{"formula": "LaAlO₃(11−20)/Cu(111) interface", "xc": "r2SCAN+rVV10", "equilibrium interface separation d_eq [Å]": 2.00}
{"formula": "β-silicon nitride-type Si₃N₄(0001)/CuZn(110) interface", "xc": "r2SCAN+rVV10", "equilibrium interface separation d_eq [Å]": 1.62}
{"formula": "NiAl(110) on Ta2O5(110) (B-type pentoxide structure)", "xc": "r2SCAN+rVV10", "equilibrium interface separation d_eq [Å]": 2.13}
{"formula": "CoSi(110)/Pt(111) interface", "xc": "r2SCAN+rVV10", "equilibrium interface separation d_eq [Å]": 1.36}
{"formula": "Pd(111) on MgO(001) (rock salt structure)", "xc": "r2SCAN+rVV10", "equilibrium interface separation d_eq [Å]": 2.61}
{"formula": "Cu(111) on BN(110) (zinc blende structure)", "xc": "r2SCAN+rVV10", "equilibrium interface separation d_eq [Å]": 1.93}
{"formula": "Sc(0001) on ZrSiO4(100) (zircon structure)", "xc": "r2SCAN+rVV10", "equilibrium interface separation d_eq [Å]": 1.57}
{"formula": "C54-type TiSi₂(001)/TiAl(101) interface", "xc": "r2SCAN+rVV10", "equilibrium interface separation d_eq [Å]": 2.13}
{"formula": "Pt(001) on MoO3(100) (molybdite structure)", "xc": "r2SCAN+rVV10", "equilibrium interface separation d_eq [Å]": 1.87}
{"formula": "La(001) on BaO-ended BaZrO3(001) (cubic perovskite structure)", "xc": "r2SCAN+rVV10", "equilibrium interface separation d_eq [Å]": 2.75}
{"formula": "TiO2-terminated BaTiO₃(001)/Cu(111) interface", "xc": "r2SCAN+rVV10", "equilibrium interface separation d_eq [Å]": 2.19}
{"formula": "rutile-type SiO₂(110)/Bi(0001) interface", "xc": "r2SCAN+rVV10", "equilibrium interface separation d_eq [Å]": 2.57}
{"formula": "Ta₃N₅(011)/Pd(001) interface", "xc": "r2SCAN+rVV10", "equilibrium interface separation d_eq [Å]": 1.02}
{"formula": "HfSiO₄(100)/Os(0001) interface", "xc": "r2SCAN+rVV10", "equilibrium interface separation d_eq [Å]": 2.02}
{"formula": "Re(0001) on Ti-ended PbTiO3(100) (tetragonal perovskite structure)", "xc": "r2SCAN+rVV10", "equilibrium interface separation d_eq [Å]": 2.14}
{"formula": "4H-type SiC(10−10)/Pb(001) interface", "xc": "r2SCAN+rVV10", "equilibrium interface separation d_eq [Å]": 1.94}